Computed values

Crystal  Symmetry  System  Theory  Result
In2 Se4 V1  No. 164  -  r2SCAN+rVV10  density 5.35 g/cm^3; decomposition energy ΔEd (compound minus competing phases) 9 meV/atom; atomization energy per atom 3.79 eV/atom
Cs2 H6 Pd1  No. 225  -  r2SCANh  computed direct gap Eg^dir 4.35 eV; density 3.46 g/cm^3; decomposition energy ΔEd (compound minus competing phases) -9 meV/atom
Th5SiSe4  Immm  -  r2SCAN  volume 26.6 A^3/atom
Sr3(SeO3)2Cl2  C2  -  r2SCAN  density 4.00 g/cm^3; decomposition energy ΔEd (compound minus competing phases) -27 meV/atom; atomization energy per atom 4.58 eV/atom
Zr2CuGeSi3  Cmcm  (111) surface  r2SCAN  E_vac − EF 4.19 eV
Sb1 Sc6 Se5  No. 12  -  r2SCAN+rVV10  computed band gap 0.00 eV
Ag1 Cu1 I2  No. 122  (103) surface  r2SCAN+rVV10  surface formation energy 0.26 J m-2
Ag1 As1 Ca1  No. 189  -  r2SCAN  magnetic moment per atom 0.00 Bohr magnetons per atom